We ran RPBE//rev-vdW-DF2 on the reaction Ru(Me-amd)2(CO)2* + O* → Ru(CH3NC(CH3)NCH2)(Me-amd)(CO)2* + OH* on Ru(10-11) (Me-amd: N,N'-dimethylacetamidinate) (remark: a lower path, on which other bonds change too, may exist) and found that its transition-state energy relative to the separately adsorbed reactants is 1.48 eV. We ran RPBE//rev-vdW-DF2 on the MoO(OH)I2* + H* → MoOI2* + H2O* step on the (110) surface of Mo (remark: only an estimate, as no saddle converged; further bonds break past the saddle) and found that its transition-state energy relative to the separately adsorbed reactants is 1.15 eV.